DFT results

| compound | space group | theory | result |
|---|---|---|---|
| BaSr2Pd | Pnna | r2SCAN meta-GGA | mean Bader charge on barium atoms 0.84 e; mean Bader charge on strontium atoms 0.64 e; mean Bader charge on palladium atoms -2.12 e |
| Li2HfI6 | R-3 | r2SCAN shifted to the HSE06 gap + spin-orbit coupling | calculated absorption onset relative to the band gap 0.13 eV; direct-transition absorption onset at α = 10 × 10⁴ cm⁻¹ 3.04 eV; direct-transition absorption coefficient α(589 nm) 0.00 per μm; ideal solar conversion efficiency of a 0.5 micron thick PV cell without phonon-assisted absorption 7.5 % |
| C4H12N2O8P2Zn2 | P-1 | r2SCAN+rVV10 shifted to the HSE06 gap | refractive index n at 36° from [010] (λ = 589 nm) 1.63; RI at 589 nm (52° from the c axis) 1.64; index of refraction at 22° to the a-axis for a wavelength of 589 nm 1.64 |
| ordered SiSe0.5S1.5 | Cm | r2SCAN+rVV10 | Vzz(Si) -0.40 ×10²¹ V/m²; asymmetry parameter η of the Si EFG tensor 0.66; Vzz(Se) -31.7 ×10²¹ V/m²; asymmetry parameter η of the Se EFG tensor 0.41 |
| Y2Ni2Rh5Zn | P4/mbm | r2SCAN meta-GGA | Ni–Rh nearest-neighbor distance 2.47 angstrom; Y–Ni nearest-neighbor distance 2.58 angstrom; Rh–Zn nearest-neighbor distance 2.72 angstrom |
| CsTbHgSe3 | Cmcm | r2SCAN+rVV10 | V/N 30.9 A^3/atom |
| LiFeV(PO4)2F2 | P1 | r2SCAN+U | net magnetization 0.00 μB/atom |
| Hf2ZrSe | Cmcm | r2SCAN meta-GGA | electronic density of states N(EF) with SO coupling 0.49 per eV per atom |